First-principles data

Crystal & Symmetry & Method & Remark & Formation energy referenced to the P6/mmm phases of ZrNi₂Cu₃ and HfNi₂Cu₃ [meV/atom] \\
\hline
Cu₆HfNi₄Zr & No. 71 & mBEEF & doubtful: it includes the strain energy of another functional's geometry & -0.098 \\